First-principles data

Q: What does ωB97M-V/C-PCM//B3LYP-D4 give for Si–O bond cleavage by H2O in the hafnium silicate cluster SiF3-OHf(OH)3 in aqueous solution (associative reaction in pure water with 3 more waters included explicitly) (remark: this method missed its lab check; includes the metal's uptake of water; the metal may hold too few waters; forms with a further bridge, which can be much lower, were left out)?
A: The ΔG(INT3, adduct) vs. separated reactants at 25 °C is -55.9 kJ mol⁻¹, the free energy of the adduct INT4 relative to the isolated reactants at 25 °C is -38.8 kJ mol⁻¹, the relative free energy ΔG of the Si–O bond-breaking transition state TS5 at 25 °C (separated reactants taken as zero) is -23.6 kJ mol⁻¹ and the Gibbs energy ΔG of the post-reactive complex relative to the reactants at infinite separation (25 °C) is -59.3 kJ mol⁻¹.

Task: estimate the ωB97M-V/SMD//B3LYP-D4 result for the H2F3⁻ pathway for Si–O cleavage of the SiO_xN_y model cluster Si(NH2)(OH)2-OSiH3 in water (associative pathway, 3 additional explicit waters, etchant concentration 1 mol/L) (remark: this method missed its lab check).
Answer: ΔG(INT3, adduct) vs. separated reactants at 25 °C -31.3 kJ mol⁻¹, ΔG(TS4) vs. separated reactants (Si–O cleavage, 25 °C) -12.6 kJ mol⁻¹ and Gibbs energy ΔG of the post-reactive complex relative to the reactants at infinite separation (25 °C) -45.0 kJ mol⁻¹

Q: What does ωB97M-V/SMD//B3LYP-D4 give for Ta-O bond cleavage in TaO(OH)2-OTaO(OH)2 by (COOH)2(aq), with TaO(OH)2-OTaO(OH)2 as a model cluster for Ta2O5 (plus 3 explicit H2O, etchant conc. 1 M, route beginning with attachment of the incoming group to the metal) (remark: this method missed its lab check; includes the metal's uptake of water; the metal may hold too few waters; forms with a further bridge, which can be much lower, were left out)?
A: The ΔG of INT3 vs. separated reactants (bond intact, new ligand other than H2O on the metal, 25 °C) is -128.5 kJ mol⁻¹, the ΔG(TS4) vs. separated reactants (Ta–O cleavage, 25 °C) is -92.4 kJ mol⁻¹ and the Gibbs energy ΔG of the post-reactive complex relative to the reactants at infinite separation (25 °C) is -119.3 kJ mol⁻¹.

Task: estimate the LC-ωPBE-D3(BJ)/SMD//B3LYP-D4 result for the SiF3-NHSiH3 + HF reaction in water (Si–N bond breaking, silicon nitride cluster model) (associative pathway, 6 additional explicit waters, etchant concentration 1 mol/L) (remark: this method missed its lab check).
Answer: ΔG(INT3, adduct) vs. separated reactants at 25 °C -54.7 kJ mol⁻¹, Gibbs energy ΔG of the fourth TS (silicon–nitrogen bond cleavage and hydrogen transfer) relative to the separate reactants at 25 °C -13.1 kJ mol⁻¹ and Gibbs energy ΔG of the post-reactive complex relative to the reactants at infinite separation (25 °C) -52.6 kJ mol⁻¹

Q: What does PBE0-D3(BJ)/SMD//B3LYP-D4 give for the Si(NH2)(OH)2-NHSiH3 + NH4⁺/HF2⁻ reaction in water (Si–N cleavage, silicon nitride cluster model) (microsolvated by 3 additional H2O, c(preassociated etchant) = 1 mol/L, associative path) (remark: this method missed its lab check)?
A: The ΔG(INT3, adduct) vs. separated reactants at 25 °C is 4.0 kJ mol⁻¹, the ΔG(TS4) vs. separated reactants (Si–N cleavage, 25 °C) is 10.1 kJ mol⁻¹ and the Gibbs energy ΔG of the post-reactive complex relative to the reactants at infinite separation (25 °C) is -54.9 kJ mol⁻¹.

Q: What does ωB97M-V/C-PCM//B3LYP-D4 give for the reaction in water of the OH⁻ anion with the silicon nitride model compound Si(OH)3-NH2 to break the Si–N bond (associative pathway, 2 additional explicit waters, etchant concentration 1 mol/L) (remark: this method missed its lab check)?
A: The ΔG(INT3, adduct) vs. separated reactants at 25 °C is -7.3 kJ mol⁻¹, the ΔG(TS4) vs. separated reactants (Si–N cleavage, 25 °C) is -8.6 kJ mol⁻¹ and the Gibbs energy ΔG of the post-reactive complex relative to the reactants at infinite separation (25 °C) is -64.9 kJ mol⁻¹.